Task: estimate the B3LYP-D4/C-PCM result for the third transition state in the aqueous cleavage of the Si-Si bond of SiHF-Si on an edge of a ten-atom cage cut from silicon and capped with H, as on a (100) face (a cluster model of silicon) by water (helped by H3PO4) (3 further explicit waters, etchant at 1 mol/L, associative path; at this point: 3 H transfers).
Answer: length of the Si–Si bond to the leaving group 4.055 Å and unsigned wavenumber of the imaginary mode 734 cm-1

Q: What does B3LYP-D4/C-PCM give for the intermediate in the aqueous oxidation of the Si-Si bond of SiH(NH2)2-SiH3 (a cluster model of silicon-rich nitride) by H2O2 (3 further explicit waters, etchant at 1 mol/L, multistep oxidation; at this point: adduct)?
A: The length of the Si–Si bond to the leaving group is 2.359 Å, the Si–O bond distance (new bond) is 1.810 Å and the ∠(new bond, bond to LG) is 97 °.

Task: estimate the B3LYP-D4/C-PCM result for the third transition state in the aqueous cleavage of the Si-Si bond of SiH2F-SiH3 (a cluster model of silicon) by water (helped by NH3) (3 further explicit waters, etchant at 1 mol/L, associative path; at this point: H transfer).
Answer: length of the Si–Si bond to the leaving group 4.129 Å and unsigned wavenumber of the imaginary mode 499 cm-1

Q: What does B3LYP-D4/C-PCM give for silicon cluster SiH(SiH<sub>3</sub>)<sub>2</sub>-SiH<sub>3</sub>, first transition state of aqueous Si-Si bond oxidation by HO<sub>2</sub>⁻ (2 further explicit waters, etchant at 1 mol/L, multistep oxidation; at this point: Si-O forms)?
A: The length of the Si–Si bond to the leaving group is 2.337 Å and the unsigned wavenumber of the imaginary mode is 48 cm-1.

Q: What does B3LYP-D4/C-PCM give for the second intermediate in the aqueous cleavage of the Si-Si bond of SiH3-SiH3 (a cluster model of silicon) by HF2⁻ (2 further explicit waters, etchant at 1 mol/L, associative path; at this point: with the bond broken and a new group on the center)?
A: The length of the Si–Si bond to the leaving group is 4.128 Å, the Si–F bond distance (new bond) is 1.649 Å and the ∠(new bond, bond to LG) is 81 °.

Task: estimate the B3LYP-D4/C-PCM result for the intermediate in the aqueous oxidation of the Si-Si bond of SiF2-Si on an edge of a ten-atom cage cut from silicon and capped with H, as on a (100) face (a cluster model of silicon) by peracetic acid with HF (3 further explicit waters, etchant at 1 mol/L, its parts already together, multistep oxidation; at this point: adduct).
Answer: length of the Si–Si bond to the leaving group 2.370 Å, Si–O bond distance (new bond) 1.804 Å and ∠(new bond, bond to LG) 83 °

Task: estimate the B3LYP-D4/C-PCM result for the initial transition state for cleaving the Si-Si bond of SiH<sub>2</sub>(SiH<sub>3</sub>)-SiH<sub>3</sub> (cluster model of Si) with aqueous HF (6 further explicit waters, etchant at 1 mol/L, associative path; at this point: Si-F forms and 2 H transfers).
Answer: length of the Si–Si bond to the leaving group 2.402 Å, unsigned wavenumber of the imaginary mode 100 cm-1, incipient Si–F bond length 2.155 Å and angle of the bond being formed to the leaving-group bond 180 °

Task: estimate the B3LYP-D4/C-PCM result for the first transition state in the aqueous cleavage of the Si-Si bond of SiH(SiH<sub>3</sub>)(OH)-SiH<sub>3</sub> (a cluster model of silicon) by NH<sub>2</sub>O⁻ (3 further explicit waters, etchant at 1 mol/L, associative path; at this point: Si-O forms and H transfer).
Answer: length of the Si–Si bond to the leaving group 2.350 Å, unsigned wavenumber of the imaginary mode 104 cm-1, incipient Si–O bond length 2.313 Å and angle of the bond being formed to the leaving-group bond 83 °